crystal, case, functional, remark, shortest Ir–B bond length between adsorbate and surface [angstrom], shortest N–B bond length between adsorbate and surface [angstrom], Ir–N bond length in the adsorbate [angstrom], max. C-N bond length (adsorbate) [angstrom], intra-adsorbate C–C bond length [angstrom], max. Ir-C bond length (adsorbate) [angstrom]
Ir(Me-amd)(CO)2 adsorbed on Ir(111) precovered with 23.0 B per nm², "1.61 nm² cell, Me-amd: N,N'-dimethylacetamidinate", rev-vdW-DF2, the layer has a lower arrangement that the search missed; the search may have missed a lower arrangement of the layer, 2.25, 1.52, 2.11, 1.47, 1.50, 1.88